At the PBEsol level, orthorhombic Sb2TiAlO6 (Pmm2) (at 5 GPa) shows a DOS within ~0.2 eV of E$_F$ of 0.213 states/eV per atom, a degree of spin polarisation around E$_F$ of 45.50 % and a max. atomic spin moment m$_s$ of 0.483 μB. According to AM05, Ta$_2$PSbS$_2$ (Cm) (strained +0.75% in shear between [010] and [100]) has a DOS within ~0.2 eV of E$_F$ of 0.369 states/eV per atom, an energy relative to the unstrained structure of 0.200 meV per atom and a shear stress τ of 0.467 GPa. According to optB88-vdW, Ti$_4$AlC$_2$As (P$\bar{6}$m2) (ε_[1$\bar{1}$00] = +3%, uniaxial) has a DOS within ~0.2 eV of E$_F$ of 0.532 states/eV per atom. At the r2SCAN+rVV10 level, TaReS$_2$Te$_2$ (P3m1) (-0.75% (0001) biaxial strain) shows a DOS within ~0.2 eV of E$_F$ of 0.824 states/eV per atom. At the PBE level, a 2D sheet of CuSnO$_2$ shows a DOS within ~0.2 eV of E$_F$ of 0.220 states/eV per atom. According to r2SCAN, Ta$_2$NbWC$_4$ (R3m) (strained +1.5% in shear between [1$\bar{1}$00] and [11$\bar{2}$0]) has a DOS within ~0.2 eV of E$_F$ of 0.332 states/eV per atom. At the PBE level, PdNi3 (P4/mmm) (-3.6% uniaxial strain along [110]) shows a DOS within ~0.2 eV of E$_F$ of 1.716 states/eV per atom, a degree of spin polarisation around E$_F$ of -78.08 %, a max. atomic spin moment m$_s$ of 0.743 μB, an energy relative to the unstrained structure of 7.056 meV per atom and a uniaxial stress σ (positive in tension) of -4.922 GPa. At the LDA level, TiGaSb (Fdd2) (+0.8% biaxial strain in the (010) plane) shows a DOS within ~0.2 eV of E$_F$ of 0.371 states/eV per atom, an energy relative to the unstrained structure of 1.306 meV per atom and an average in-plane normal stress (+ tensile, − compressive) of 1.565 GPa. According to LAK, Ni$_3$In$_2$Sb$_2$ (C2/m) (+1.5% (001) biaxial strain) has a DOS within ~0.2 eV of E$_F$ of 0.358 states/eV per atom. According to LDA, CaSnO$_2$Se (Amm2) (remark: doubtful) has a DOS within ~0.2 eV of E$_F$ of 0.070 states/eV per atom. At the LDA level, Ge$_2$In$_2$Te$_5$ (P$\bar{3}$m1) (remark: doubtful) shows a DOS within ~0.2 eV of E$_F$ of 0.218 states/eV per atom. At the PBEsol level, VZn$_2$Al (P4/mmm) (-1% (100) biaxial strain) shows a DOS within ~0.2 eV of E$_F$ of 0.326 states/eV per atom, a mean Fermi speed of 4.504 10⁵ m/s, an energy relative to the unstrained structure of 2.810 meV per atom and an average in-plane normal stress (+ tensile, − compressive) of -2.792 GPa. According to PBE, Be$_2$TaVC$_2$ (P$\bar{6}$m2) (+1.5% (10$\bar{1}$0) biaxial strain) has a DOS within ~0.2 eV of E$_F$ of 0.519 states/eV per atom, an energy relative to the unstrained structure of 5.617 meV per atom and an average in-plane normal stress (+ tensile, − compressive) of 6.713 GPa. According to PBEsol, Si5C4Sn (R3m) (at 15 GPa) has a DOS within ~0.2 eV of E$_F$ of 0.264 states/eV per atom. At the LDA level, InGaAsSb (P3m1) (-0.8% (10$\bar{1}$0) biaxial strain) shows a DOS within ~0.2 eV of E$_F$ of 0.103 states/eV per atom, an energy relative to the unstrained structure of 1.331 meV per atom and an average in-plane normal stress (+ tensile, − compressive) of -0.848 GPa. At the LAK level, CoPtAl (F$\bar{4}$3m) shows a DOS within ~0.2 eV of E$_F$ of 1.246 states/eV per atom, a mean Fermi speed of 2.481 10⁵ m/s, a degree of spin polarisation around E$_F$ of -72.14 % and a max. atomic spin moment m$_s$ of 2.230 μB.